First-principles data

Formula  Space group  Method  Remark  Excess enthalpy over a mechanical mixture of P21/m SnMoSe4 and P21/m SnMoS4 [meV per atom]
Sn2Mo2Se7S  Pm  revPBE  doubtful: it includes the strain energy of another functional's geometry  17.86